tetragonal strontium hydride chloride [P4/nmm] / HSE06@PBE / theoretical E_g: 5.1 eV